compound; theory; remark; mean O coordination number
amorphous indium-gallium-tin oxide with a cation ratio of In:Ga:Sn = 1:1:1; r²SCAN; "a learned potential made the glass; not checked against measurements"; 3.17
amorphous InGaZnO4 (cooled at 270 K/ps); r²SCAN; a learned potential made the glass; 3.48
amorphous indium-gallium-zinc oxide with a cation ratio of In:Ga:Zn = 2:1:3; r²SCAN; a learned potential made the glass; 3.71
amorphous indium-gallium-zinc oxide with a cation ratio of In:Ga:Zn = 3:2:1; r²SCAN; a learned potential made the glass; 3.51